Task: estimate the r2SCAN+rVV10 result for Cm InGa3N4(010) [wurtzite (11-20)] on R-3 La4Ti3O12(10-14).
Answer: ideal work of separation (W_sep) 1.69 J/m2, minimum distance across the interface d_min 1.91 angstrom and interface dipole 1.49 eV

Q: What does r2SCAN+rVV10 give for a film of SnSe(100) (Pnma) on SnS(100)?
A: The ideal work of separation (W_sep) is 0.561 J/m2, the minimum distance across the interface d_min is 3.46 angstrom and the interface dipole is -0.0353 eV.